Within PET-OMat-S (machine-learned potential), V2Co (space group I4/mcm) is found to have a compression modulus of 203 GPa.
Within MACE-MPA-0 (machine-learned potential), NiAg2CuIn2 (space group P3m1) is found to have a compression modulus of 95 GPa.
Cu9AuSn2 (space group P4/mmm) was studied in PET-OMat-S (machine-learned potential), where its compression modulus equals 117 GPa.
Within GGA-PBEsol, BaLuTe2Cl (space group P4/mmm) is found to have a compression modulus of 43 GPa.
Nb3Au (space group Pm-3n) was studied in HSE, where its compression modulus equals 194 GPa.
Within PET-OMAD-S+D3(BJ) (machine-learned potential), In2GaN3 (space group P-4m2) is found to have a compression modulus of 152 GPa.
YCoAlGa (space group Cmc21) was studied in GGA-PBEsol, where its compression modulus equals 98 GPa.
Gd2S2Te (space group P-3m1) was studied in PET-OMat-S (machine-learned potential), where its compression modulus equals 56 GPa.
Within SevenNet-l3i5 (machine-learned potential), Co3Fe (space group Pmmn) is found to have a compression modulus of 174 GPa.
Ag3RhCo6 (space group P3m1) was studied in MACE-MPA-0 (machine-learned potential), where its compression modulus equals 152 GPa.
RuRh3Al4 (space group P4/mmm) was studied in DFT-LDA, where its compression modulus equals 229 GPa.
Nb6MnTl (space group Pm-3) was studied in r²SCAN, where its compression modulus equals 184 GPa.
Within GGA-PBEsol, Ru6Al5Si (space group Cmmm) is found to have a compression modulus of 230 GPa.
Within PET-OMat-S (machine-learned potential), Mg2Y3Sn (space group P-3m1) is found to have a compression modulus of 47 GPa.
Within HSEsol, rock-salt InAs (space group Fm-3m) (on the lattice of InP) is found to have a compression modulus of 125 GPa. Experiment gives InAs (6-coordinate, Fm-3m) a bulk modulus of 40.6 GPa (high-pressure phase).
Within PET-OMat-S (machine-learned potential), Ti2RhNiAg2Al2 (space group F222) is found to have a compression modulus of 114 GPa.
MnPd2Li (space group Fm-3m) was studied in MACE-MPA-0 (machine-learned potential), where its compression modulus equals 97 GPa.
Within rev-vdW-DF2, AlGeS3 (space group P-31m) is found to have a compression modulus of 39 GPa.
Mg4PdPt2 (space group R-3m) was studied in r²SCAN, where its compression modulus equals 96 GPa.
Within AM05, TeSe (space group P1) is found to have a compression modulus of 24 GPa.
Within GAM, Zn4STe3 (space group P3m1) is found to have a compression modulus of 39 GPa.
Within PET-OMat-S (machine-learned potential), Y5AuIn4 (space group P4/mmm) is found to have a compression modulus of 60 GPa.
Within r²SCAN, NaCl-type thorium mononitride is found to have a compression modulus of 186 GPa. Measurements on it find a bulk modulus of 175 GPa (NaCl-type, synchrotron XRD).
Within PET-MAD-S 1.6 (machine-learned potential), BaRa2In3Si3H3 (space group R3) is found to have a compression modulus of 43 GPa.